{"formula": "ZrTa3Si4", "sg": "Cmc2_1, orthorhombic", "xc": "MACE-MPA-0 (machine-learned potential)", "K0 [GPa]": 179}
{"formula": "epsilon-FeSi", "xc": "PBEsol", "volume per atom [Å³ per atom]": 10.8}
{"formula": "LaAlGe", "sg": "I4_1md, tetragonal", "xc": "PET-MAD-S 1.6 (machine-learned potential)", "formation energy [eV/atom]": -0.78}
{"formula": "Ba2TiVS6", "sg": "P-3m1", "case": "+1.5% uniaxial strain along [11-20]", "xc": "PBEsol", "remark": "doubtful", "DOS near EF (about ±0.2 eV) [states/eV per atom]": 0.337}
{"formula": "RhPd2Ni", "sg": "Pmm2, orthorhombic", "xc": "PET-OMat-S (machine-learned potential)", "volume per atom [Å³ per atom]": 14.0}
{"formula": "In2GaSb3", "sg": "P3m1, trigonal", "case": "(10-10) biaxial strain, ε = +3%", "xc": "PBEsol", "DOS near EF (about ±0.2 eV) [states/eV per atom]": 0.041, "strain-induced change in total energy [meV per atom]": 14.62, "mean in-plane stress (negative in compression) [GPa]": 2.336}
{"formula": "Pb5STe4", "sg": "I4/mmm", "xc": "GFN1-xTB (tight binding)", "K0 [GPa]": 93}
{"formula": "Hg2AsBr", "sg": "P3m1, trigonal", "xc": "MACE-MPA-0 (machine-learned potential)", "remark": "without LO-TO splitting", "highest phonon wavenumber at q = 0 (without LO–TO splitting) [1/cm]": 186}
{"formula": "ordered In0.5Ga0.5As", "sg": "R3m, rhombohedral", "case": "under biaxial strain of -4.5% in the (0001) plane, other dimensions fixed", "xc": "PBE", "mean nearest-neighbour distance [Å]": 2.489, "minimum first-shell distance around Ga [Å]": 2.436, "maximum first-shell bond length around gallium [Å]": 2.464}
{"formula": "PbZrO2Se", "sg": "P4/mmm", "xc": "PET-OMat-S (machine-learned potential)", "remark": "without LO-TO splitting", "highest phonon wavenumber at q = 0 (without LO–TO splitting) [1/cm]": 380}
{"formula": "In4PAs3", "sg": "Cmm2", "case": "+2.4% biaxial strain in the (100) plane", "xc": "PBE", "maximum first-shell bond length around arsenic [Å]": 2.720, "out-of-plane strain normal to (100) [%]": -1.516}
{"formula": "La2YAl3O9", "sg": "P-3m1, trigonal", "xc": "AM05", "ε∞ (isotropic average)": 4.778, "direction-averaged n(0)": 2.186, "ne − no": -0.003}
{"formula": "LaAlPb", "sg": "I4_1md, tetragonal", "xc": "r2SCAN", "DOS near EF (about ±0.2 eV) [states/eV per atom]": 0.346}
{"formula": "Al3N2P", "sg": "Imm2", "xc": "LDA", "GH [GPa]": 81.87, "Young's modulus (Voigt–Reuss–Hill average) [GPa]": 208.2, "VRH Poisson's ratio": 0.271, "estimated Vickers hardness (empirical correlation) [GPa]": 12.36, "speed of sound (longitudinal, polycrystalline) [km s⁻¹]": 9.300, "S-wave velocity of the polycrystalline material [km s⁻¹]": 5.211}
{"formula": "AlBN2", "sg": "P-6m2, hexagonal", "case": "at a pressure of 2 GPa", "xc": "GW (G0W0 from PBEsol)", "calculated Eg (direct) [eV]": 3.648}
{"formula": "ordered Hf0.5Zr0.5SiO4", "sg": "I-4, tetragonal", "xc": "HSE06", "calculated Eg (direct) [eV]": 6.255}
{"formula": "Mo2GaC MAX phase", "case": "(0001) biaxial strain, ε = -1.2%", "xc": "LDA", "DOS near EF (about ±0.2 eV) [states/eV per atom]": 0.569}
{"formula": "cubic CsSnBr3", "sg": "Pm-3m", "xc": "GW (G0W0 from PBE)", "calculated bandgap energy [eV]": 1.29}
{"formula": "Zn2SbBr", "sg": "P3m1, trigonal", "xc": "PBE+D3(BJ)", "volume per atom [Å³ per atom]": 28.8}
{"formula": "HfZrTaS6", "case": "sheet", "xc": "PBE", "DOS near EF (about ±0.2 eV) [states/eV per atom]": 0.329}
{"formula": "ordered ZnS0.5Se0.5", "sg": "P3m1, trigonal", "case": "(0001) biaxial strain, ε = -3.6%", "xc": "r2SCAN", "conduction-band effective mass [m_0]": 0.17}
{"formula": "Ga2AsCl", "sg": "Pmn2_1, orthorhombic", "case": "(001) biaxial strain, ε = +1%", "xc": "PBEsol", "minimum optical phonon frequency ω_min at the Γ point (imaginary modes negative) [1/cm]": 46.01}
{"formula": "Li2NbSe2", "sg": "Fmm2, orthorhombic", "xc": "PBEsol", "calculated bandgap energy [eV]": 0.00}
{"formula": "AlN", "sg": "Fm-3m, cubic", "case": "(110) biaxial strain, ε = -1.5%", "xc": "CHGNet 0.3.0 (machine-learned potential)", "minimum optical phonon frequency ω_min at the Γ point (imaginary modes negative) [1/cm]": 317.7}
{"formula": "ordered W0.5Mo0.5Se0.5TeS0.5", "sg": "P3m1, trigonal", "case": "(0001) biaxial strain, ε = +1%", "xc": "r2SCAN", "remark": "doubtful: it includes the strain energy of another functional's geometry", "strain-induced change in total energy [meV per atom]": -0.695}
{"formula": "BaSrGa4", "sg": "Pmmm", "xc": "PBE", "minimum optical phonon frequency ω_min at the Γ point (imaginary modes negative) [1/cm]": 67.77}
{"formula": "YLuTa2O8", "sg": "P2, monoclinic", "xc": "SevenNet-l3i5 (machine-learned potential)", "minimum optical phonon frequency ω_min at the Γ point (imaginary modes negative) [1/cm]": 70.00}
{"formula": "ordered In0.5Ga0.5Se", "sg": "P6_3mc, hexagonal", "case": "under biaxial strain of -1.5% in the (0001) plane, other dimensions fixed", "xc": "rev-vdW-DF2", "calculated Eg (direct) [eV]": 0.527}
{"formula": "Li2Pt4BiAsO8", "sg": "P4mm, tetragonal", "xc": "SevenNet-0 (machine-learned potential)", "GH [GPa]": 23.37, "Young's modulus (Voigt–Reuss–Hill average) [GPa]": 63.42, "elastic stiffness constant C11 [GPa]": 107.5, "elastic stiffness constant C12 [GPa]": 83.65, "elastic stiffness constant C13 [GPa]": 56.03, "elastic stiffness constant C33 [GPa]": 81.47}
{"formula": "CsCu2Cl3", "sg": "Cmcm, orthorhombic", "case": "(001) biaxial strain, ε = +0.8%", "xc": "r2SCAN", "conduction-band effective mass [m_0]": 0.43}
{"formula": "Ag2Cu3NiSn2", "sg": "Amm2", "case": "+2% biaxial strain in the (001) plane", "xc": "PBEsol", "maximum first-shell bond length around nickel [Å]": 2.903, "out-of-plane strain normal to (001) [%]": -2.560}
{"formula": "MgCd2CoO4", "sg": "P3m1, trigonal", "xc": "PBE", "remark": "not the ground state", "magnetic moment per atom [Bohr magnetons per atom]": 0.38}